DFT results

## wurtzite InAs (space group P63mc), -3% biaxial strain in the (0001) plane
GFN1-xTB (tight binding) results
total energy per atom referenced to zero strain: 13.58 meV/atom
⟨σ_∥⟩ (tension positive): -2.611 GPa